Formula, Symmetry, System, Theory, Result
Hf2N3Zr2, #2, -, HISS, density of states N(E) averaged over approximately EF ± 0.4 eV 0.308 states/eV per atom
Cl5Cs2OTa, #107, -, HSE, computed width of the largest electronic gap close to EF 4.082 eV; computed HOMO-LUMO energy gap ΔEHL 4.082 eV
AsCu3S4, #121, "iridium at the arsenic position, substitution level 1/4", r²SCAN, density of states N(E) averaged over approximately EF ± 0.4 eV 0.217 states/eV per atom
HfZrN2, P-6m2, "(11-20) surface, 4.7 Å film", GGA-PBEsol, surface energy per unit area 2.8 J/m2